Formula, Symmetry, Functional, Result
Sc2CrH6, Fm-3m, HSE06, computed Eg 1.4 eV
orthorhombic La2GeN, Cmcm, r2SCAN, average interband ε₂ between 800 and 2500 nm 18
Tl2MnAcCl8, P-1, HSE06, computed Eg 1.8 eV
monoclinic Li3CrV4O8, C2/m, r2SCAN+U, E_hull 10 meV atom⁻¹; theoretical density 4.59 g/cm3